r2SCAN run on initially bare amorphous HfO2, with O replaced by 2 F at 5.0 per nm², recoil ejection of HfF5 from the surface, collective kick of the HfF5 unit (shared ligands in) along the surface normal, outward, 1 Hf–F and 4 F–Hf bonds to the surface, Hf at −1.87 Å relative to the highest atom, 1.19 nm² cell, 0 K (remark: a learned potential made the glass) finished: mean Bader charge of the Hf bonded to it (before the kick) = 2.69 e